Calculations on adsorbed BHBr₂ on Mo(321) with detailed balance with unit sticking on RPBE//rev-vdW-DF2 (remark: the same calculation in rev-vdW-DF2 missed its lab check on binding energies) yield a log10 of the desorption rate constant in s⁻¹ at 200 °C of -2.3, a log10 of the desorption rate constant in s⁻¹ at 300 °C of 1.0 and a log10 of the desorption rate constant in s⁻¹ at 400 °C of 3.3.

Calculations on CO adsorbed on Ru(0001) with detailed balance with unit sticking on rev-vdW-DF2 (remark: this method missed its lab check on binding energies) yield a log10 of the desorption rate constant in s⁻¹ at 200 °C of -5.3, a log10 of the desorption rate constant in s⁻¹ at 300 °C of -1.7 and a log10 of the desorption rate constant in s⁻¹ at 400 °C of 0.8.